Q: What does HSE06 give for MgHfN2 (space group I41/amd)?
A: The calculated minimum direct energy gap is 1.78 eV.

Task: estimate the HSE06 result for VBO4 (space group I41/amd).
Answer: calculated VBM–CBM gap 2.39 eV

Q: What does r2SCAN+rVV10, from the optical spectrum give for Mo3 Zr1 (space group #223)?
A: The Drude plasma frequency is 4.12 eV.

Q: What does r2SCAN give for Ir3 Y5 (space group #193)?
A: The Fermi velocity is 2.63 10⁵ m/s.

Q: What does Boltzmann equation in r2SCAN give for Cl2 Cs1 Ga1 O1 (space group #57) (temperature: 300)?
A: The κ_l,avg at T = 300 K (r²SCAN) is 0.84 W/m-K.

Task: estimate the r2SCAN, of the electrons alone result for Br6 Ra2 Sr1 (space group #189).
Answer: birefringence magnitude 0.032 and optical refractive index 1.865

Q: What does HSE06 give for Mg1 N2 Ti1 (space group #187)?
A: The calculated VBM–CBM gap is 0.73 eV.

Task: estimate the r2SCAN+rVV10 result for Br7 Li3 Pd2 (space group #2) (no spin).
Answer: cell volume per atom 25.4 Å³ per atom

Task: estimate the r2SCAN result for B6 Th1 Zr2 (space group #191).
Answer: electrical resistivity at 300 K 8.1 μΩ-cm

Task: estimate the r2SCAN, from the optical spectrum result for Cd3Si8C8 (space group P3m1) (wavelength: 450, thickness: 10).
Answer: Drude plasma frequency 2.92 eV

Q: What does a calculation of effective masses (r2SCAN on HSE06's structure, without spin-orbit coupling) give for ZnSnP2 (space group Pmc21)?
A: The hole effective mass in the lightest direction is 0.46 m0, the effective hole mass m_h* along the direction of largest mass is 0.97 m0, the energy separation between the highest and second-highest valence bands at the VBM k-point is 0.03 eV, the minimum energy separation to the next conduction band for states near the CBM is 0.04 eV, the minimum VB1–VB2 splitting over states near the VBM is 0.00 eV and the average effective mass of the heavier carrier (r2SCAN) is 0.62 m0.

Q: What does phonons alone in r2SCAN, at 300 K give for Hf1 Pt1 Sc1 Tc1 (space group #216)?
A: The electron mean free path λ (300 K) is 33.6 nm.

Task: estimate the r2SCAN+D4 result for Br6 O1 Si2 (space group #148).
Answer: cell volume per atom 34.0 Å³ per atom

Task: estimate the Boltzmann equation in PET-MAD, on a structure that the potential relaxed and DFT didn't result for K2 Pd3 Se4 (space group #70) (temperature: 300).
Answer: MLIP-BTE fraction of phonon thermal conductivity arising from intermode tunneling at 300 K 15 %, MLIP-BTE ratio of four-phonon to total scattering for heat-conducting modes at T = 300 K 17 % and cutoff MFP giving half of the total lattice thermal conductivity at 300 K by the BTE with a machine-learned force field 7.0 nm

Task: estimate the r2SCAN, static, by perturbation theory result for Cs2 O3 Sn2 (space group #160).
Answer: static Kurtz–Perry effective NLO coefficient d_KP 6.95 pm/V and maximum static SHG coefficient for parallel polarizations 8.96 pm/V

Q: What does r2SCAN+rVV10 give for KNa3H4 (space group R-3m)?
A: The magnetic moment per atom is 0.00 μB per atom.